{"compound": "NiAs-type iron(II) selenide", "system": "+1.5% biaxial strain parallel to (0001), zero out-of-plane strain", "method": "DFT-LDA", "calculated band gap [eV]": 0.00}